compound	space group	system	functional	remark	result
Sc7InN8	P4/mmm	-	BEEF-vdW	doubtful: it includes the strain energy of another functional's geometry	formation energy per atom -1.60 eV atom⁻¹
Ti3CrC4	R-3m	Mo substituting for Ti (Mo_Ti) (site 2 of 2), 1 in 12	r²SCAN	doubtful	density of states within about 0.4 eV of the Fermi energy 0.359 states/eV per atom; DOS spin polarization near EF 46.57 %; total spin moment per cell 7.435 μ_B; largest on-site spin moment 1.923 μ_B